Simulation summary

oxygen vacancy in amorphous InGaZnO₄, mean over samples by HSE06 (relaxed in HSE06) + transition-state theory with r²SCAN prefactors (remark: a learned potential made the glass; not checked against measurements) => diffusion activation energy of the defect (charge state +2, 100–400 °C) 1.38 eV
H interstitial in an amorphous Ga-Zn mixed oxide (Ga:Zn = 1:1 by moles of metal), 162-atom sample no. 8 by HISS + transition-state theory with r²SCAN prefactors (remark: a learned potential made the glass; the activation energy is too high, to judge by measurements) => diffusion activation energy of the defect (charge state +1, 100–400 °C) 1.34 eV, lg(D_0 / cm² s⁻¹), charge state +1, Arrhenius fit over 100–400 °C -0.9